First-principles data

crystal	system	theory	remark	result
the reaction Ir(CH2CHCH2)(CO)3* + H* → Ir(CO)3* + CH3CHCH2* on Ir(100)	-	harmonic transition-state theory on r2SCAN+rVV10//rev-vdW-DF2	the same calculation in rev-vdW-DF2 missed its lab check on barriers; only an estimate, as no saddle converged	lg(k$_f$/s⁻¹) at 200 °C, site-normalised, unit coverages 5.8; lg(k$_f$/s⁻¹) at 300 °C, site-normalised, unit coverages 7.0; lg(k$_f$/s⁻¹) at 400 °C, site-normalised, unit coverages 7.9; log10 of the reverse rate coefficient in s⁻¹ per surface site at 300 °C, for unit coverages of the reacting species 8.1
reaction MoH2(cyclo[CCHCHCHCH])(Cp)* → MoH2(Cp)* + cyclo[CCHCHCHCH]* on Mo(111)	-	harmonic transition-state theory on optB88-vdW//rev-vdW-DF2	the same calculation in rev-vdW-DF2 missed its lab check on barriers; an adsorbate's ring lies on the surface, and has nearly left its metal	lg(k$_{fwd}$/s⁻¹) at 200 °C 7.7; lg(k$_{fwd}$/s⁻¹) at 300 °C 8.6; lg(k$_{fwd}$/s⁻¹) at 400 °C 9.3
cleavage of Al(CH$_3$)$_2$Cl* into Al(CH$_3$)$_2$* + Cl* on a RuAl(100) slab terminated by Al and pre-covered by 2.5 acac per nm²	1.61 nm² cell, acac: acetylacetonate	harmonic transition-state theory on RPBE//rev-vdW-DF2	the saddle has no imaginary mode on a rigid slab; may be too fast, as any rise to the separated fragments isn't counted	lg(k$_{fwd}$/s⁻¹) at 200 °C 2.6; lg(k$_{fwd}$/s⁻¹) at 300 °C 4.2; lg(k$_{fwd}$/s⁻¹) at 400 °C 5.3
the reaction CH3F* → CH3* + F* on Al-terminated NiAl(100)	-	harmonic transition-state theory on r2SCAN+rVV10//rev-vdW-DF2	the same calculation in rev-vdW-DF2 missed its lab check on barriers; a structure isn't fully relaxed; the program warned about an electronic state	lg(k$_{fwd}$/s⁻¹) at 200 °C 11.2; lg(k$_{fwd}$/s⁻¹) at 300 °C 11.6; lg(k$_{fwd}$/s⁻¹) at 400 °C 11.9; log10 of the reverse rate coefficient in s⁻¹ per surface site at 300 °C, for unit coverages of the reacting species -17.5; log10 of the probability of reaction per surface impingement from the gas at 300 °C 0.0
reaction Ru(CH2CHCHCH2)(PhEt)* → Ru(CH2CHCHCH2)* + PhEt* on Ru(0001) precovered with 7.5 H per nm²	1.59 nm² cell, PhEt: ethylbenzene	harmonic transition-state theory on optB88-vdW//rev-vdW-DF2	the same calculation in rev-vdW-DF2 missed its lab check on clean surfaces' barriers; a bond is so stretched that an adsorbate may be little more than its pieces; may be too fast, as any rise to the separated fragments isn't counted	lg(k$_{fwd}$/s⁻¹) at 200 °C 12.6; lg(k$_{fwd}$/s⁻¹) at 300 °C 12.7; lg(k$_{fwd}$/s⁻¹) at 400 °C 12.7
reaction Mo(N(CH3)2)4* → Mo(N(CH3)2)3* + N(CH3)2* on Si-terminated tetragonal MoSi2(112)	-	harmonic transition-state theory on optB88-vdW//rev-vdW-DF2	the same calculation in rev-vdW-DF2 missed its lab check on barriers; the barrier may be far too high, as the path may not begin at the reactant's lowest pose; no saddle, as the path falls straight to the products; further bonds break past the saddle	lg(k$_{fwd}$/s⁻¹) at 200 °C 9.7; lg(k$_{fwd}$/s⁻¹) at 300 °C 10.2; lg(k$_{fwd}$/s⁻¹) at 400 °C 10.6; log10 of the reverse rate coefficient in s⁻¹ per surface site at 300 °C, for unit coverages of the reacting species -11.8
surface reaction SiH$_3$N(CH$_3$)$_2$* → SiH$_2$N(CH$_3$)$_2$* + H* over Si-terminated CoSi$_2$(111) with a preadsorbed cyclopentadienyl density of 4.0 per nm²	1.49 nm² cell	harmonic transition-state theory on optB88-vdW//rev-vdW-DF2	the same calculation in rev-vdW-DF2 missed its lab check on clean surfaces' barriers; an adsorbed state may be short-lived; the layer has a lower arrangement that the search missed; the saddle has no imaginary mode on a rigid slab; the layer rearranges into a higher form than its reference, and a lower one may exist; may be too fast, as any rise to the separated fragments isn't counted	lg(k$_{fwd}$/s⁻¹) at 200 °C -2.6; lg(k$_{fwd}$/s⁻¹) at 300 °C -0.4; lg(k$_{fwd}$/s⁻¹) at 400 °C 1.2
CH$_3$CH(CH$_3$)O ligand dissociation Ti(CH$_3$CH(CH$_3$)O)4* → Ti(CH$_3$CH(CH$_3$)O)3* + CH$_3$CH(CH$_3$)O* on the Si-terminated (111) surface of C54 TiSi$_2$ at an H precoverage of 13.2 nm⁻²	1.82 nm² cell	harmonic transition-state theory on optB88-vdW//rev-vdW-DF2	the same calculation in rev-vdW-DF2 missed its lab check on clean surfaces' barriers; the surface itself rearranges; the layer has a lower arrangement that the search missed; the saddle has no imaginary mode on a rigid slab; the search may have missed a lower arrangement of the layer; may include a further rebuilding of the surface; may be too fast, as any rise to the separated fragments isn't counted	lg(k$_{fwd}$/s⁻¹) at 200 °C -0.9; lg(k$_{fwd}$/s⁻¹) at 300 °C 1.6; lg(k$_{fwd}$/s⁻¹) at 400 °C 3.3
surface reaction Ta(CH$_3$O)$_5$(NH$_2$)(a) → Ta(CH$_3$O)$_5$(NH)(a) + H(a) on the N termination of ε-TaN(10$\bar{1}$1)	-	harmonic transition-state theory on optB88-vdW//rev-vdW-DF2	the same calculation in rev-vdW-DF2 missed its lab check on barriers	lg(k$_{fwd}$/s⁻¹) at 200 °C 1.1; lg(k$_{fwd}$/s⁻¹) at 300 °C 3.2; lg(k$_{fwd}$/s⁻¹) at 400 °C 4.6; log10 of the reverse rate coefficient in s⁻¹ per surface site at 300 °C, for unit coverages of the reacting species -14.4
reaction Cu(Cp)* + H* → Cu* + CpH* on Al/Cu-terminated η2-CuAl(001) (axes b < c < a)	-	harmonic transition-state theory on r2SCAN+rVV10//rev-vdW-DF2	the same calculation in rev-vdW-DF2 missed its lab check on barriers; the saddle is only one stage's, and another may be higher; DFT didn't follow the whole path	lg(k$_f$/s⁻¹) at 200 °C, site-normalised, unit coverages -2.7; lg(k$_f$/s⁻¹) at 300 °C, site-normalised, unit coverages -0.3; lg(k$_f$/s⁻¹) at 400 °C, site-normalised, unit coverages 1.3; log10 of the reverse rate coefficient in s⁻¹ per surface site at 300 °C, for unit coverages of the reacting species 4.0
reaction AlH3(N(CH3)3)* → AlH3* + N(CH3)3* on Al-terminated Al3Ta(110) precovered with 5.7 I per nm²	1.4 nm² cell	harmonic transition-state theory on optB88-vdW//rev-vdW-DF2	the same calculation in rev-vdW-DF2 missed its lab check on clean surfaces' barriers; the layer rearranges into a higher form than its reference, and a lower one may exist; an adsorbed state may be short-lived; the surface itself rearranges; only an estimate, as no saddle converged; may be too fast, as any rise to the separated fragments isn't counted	lg(k$_{fwd}$/s⁻¹) at 200 °C 1.2; lg(k$_{fwd}$/s⁻¹) at 300 °C 3.4; lg(k$_{fwd}$/s⁻¹) at 400 °C 5.0
conversion of the ring species cyclo[CCHCHCHCHCH]* to cyclo[CCCHCHCHCH]* with release of H* onto Rh(100)	-	harmonic transition-state theory on RPBE//rev-vdW-DF2	-	lg(k$_{fwd}$/s⁻¹) at 200 °C 10.3; lg(k$_{fwd}$/s⁻¹) at 300 °C 10.8; lg(k$_{fwd}$/s⁻¹) at 400 °C 11.2; log10 of the reverse rate coefficient in s⁻¹ per surface site at 300 °C, for unit coverages of the reacting species 7.9
Al(C$_2$H$_5$)$_3$* + ZrF$_4$* → Al(C$_2$H$_5$)$_3$F* + ZrF$_3$* over Al-terminated ZrAl$_3$(110) in the D0_23 structure	-	harmonic transition-state theory on RPBE//rev-vdW-DF2	the barrier may be too low, as DFT didn't follow the whole path	lg(k$_f$/s⁻¹) at 200 °C, site-normalised, unit coverages 3.7; lg(k$_f$/s⁻¹) at 300 °C, site-normalised, unit coverages 5.6; lg(k$_f$/s⁻¹) at 400 °C, site-normalised, unit coverages 7.0; log10 of the reverse rate coefficient in s⁻¹ per surface site at 300 °C, for unit coverages of the reacting species 5.5
cleavage of SiCl$_4$* into SiCl$_3$* + Cl* on a NbSi$_2$(10$\bar{1}$2) slab terminated by Si and pre-covered by 3.3 N(CH$_3$)$_2$ per nm²	1.53 nm² cell	harmonic transition-state theory on r2SCAN+rVV10//rev-vdW-DF2	the same calculation in rev-vdW-DF2 missed its lab check on clean surfaces' barriers; the search may have missed a lower arrangement of the layer; may be too fast, as any rise to the separated fragments isn't counted	lg(k$_{fwd}$/s⁻¹) at 200 °C 1.4; lg(k$_{fwd}$/s⁻¹) at 300 °C 3.3; lg(k$_{fwd}$/s⁻¹) at 400 °C 4.6; log10 of the probability of reaction per impinging gas molecule at 300 °C, provided the layer does not block it -8.6
reaction Hf(N(CH3)2)3Cp(NH)* → Hf(HN(CH3)2)(N(CH3)2)2CpN* on Hf/N-terminated HfN(100)	-	harmonic transition-state theory on RPBE//rev-vdW-DF2	-	lg(k$_{fwd}$/s⁻¹) at 200 °C -5.4; lg(k$_{fwd}$/s⁻¹) at 300 °C -1.9; lg(k$_{fwd}$/s⁻¹) at 400 °C 0.5; log10 k$_b$(300 °C) in s⁻¹, backward reaction 1.6
the reaction CH3F* → CH3* + F* on Pt(111)	-	harmonic transition-state theory on optB88-vdW//rev-vdW-DF2	the same calculation in rev-vdW-DF2 missed its lab check on barriers	lg(k$_{fwd}$/s⁻¹) at 200 °C -5.8; lg(k$_{fwd}$/s⁻¹) at 300 °C -2.7; lg(k$_{fwd}$/s⁻¹) at 400 °C -0.4; log10 of the reverse rate coefficient in s⁻¹ per surface site at 300 °C, for unit coverages of the reacting species -1.5; log10 of the probability of reaction per surface impingement from the gas at 300 °C -14.6
reaction HfCp2Cl* → HfCpCl* + (Cp)* on Si-terminated HfSi(210) (axes b < c < a)	-	harmonic transition-state theory on RPBE//rev-vdW-DF2	-	lg(k$_{fwd}$/s⁻¹) at 200 °C 10.6; lg(k$_{fwd}$/s⁻¹) at 300 °C 11.0; lg(k$_{fwd}$/s⁻¹) at 400 °C 11.3; log10 of the reverse rate coefficient in s⁻¹ per surface site at 300 °C, for unit coverages of the reacting species 4.6
reaction Sc(Me-amd)Cp2* + H* → Sc(Me-amd)(Cp)* + CpH* on Sc/Si-terminated ScSi(010) (axes c < a < b)	Me-amd: N,N'-dimethylacetamidinate	harmonic transition-state theory on r2SCAN+rVV10//rev-vdW-DF2	the same calculation in rev-vdW-DF2 missed its lab check on barriers; an adsorbate's ring lies on the surface, and has nearly left its metal; the path may rise further; only an estimate, as no saddle converged	lg(k$_f$/s⁻¹) at 200 °C, site-normalised, unit coverages -10.3; lg(k$_f$/s⁻¹) at 300 °C, site-normalised, unit coverages -6.1; lg(k$_f$/s⁻¹) at 400 °C, site-normalised, unit coverages -3.2
reaction C2H4* → 2 CH2* on Al/Cu-terminated θ-CuAl2(101)	-	harmonic transition-state theory on r2SCAN+rVV10//rev-vdW-DF2	the same calculation in rev-vdW-DF2 missed its lab check on barriers; the saddle has no imaginary mode on a rigid slab	lg(k$_{fwd}$/s⁻¹) at 200 °C 6.8; lg(k$_{fwd}$/s⁻¹) at 300 °C 7.9; lg(k$_{fwd}$/s⁻¹) at 400 °C 8.6; log10 of the reverse rate coefficient in s⁻¹ per surface site at 300 °C, for unit coverages of the reacting species 8.3; log10 of the probability of reaction per surface impingement from the gas at 300 °C -3.5
formation of MoP(PF$_3$)$_3$* and PF$_3$* from MoP(PF$_3$)$_4$* on the Mo/N-terminated (001) facet of β-phase Mo$_2$N	-	harmonic transition-state theory on r2SCAN+rVV10//rev-vdW-DF2	the same calculation in rev-vdW-DF2 missed its lab check on barriers; a pose with a barely broken bond is lower; the barrier may be too low, as DFT didn't follow the whole path; an earlier saddle may be higher	lg(k$_{fwd}$/s⁻¹) at 200 °C 10.6; lg(k$_{fwd}$/s⁻¹) at 300 °C 11.0; lg(k$_{fwd}$/s⁻¹) at 400 °C 11.3